Within HSE06, Ag2GaBS4 (I-4, No. 82) is found to have a computed minimum direct energy gap of 2.95 eV and a computed Eg^SOC of 2.80 eV.

Within r2SCAN+U, scaled to measurement, double perovskite Ca2MgTeO6 is found to have a Mn²⁺ emission energy (r2SCAN+U) of 1.93 eV.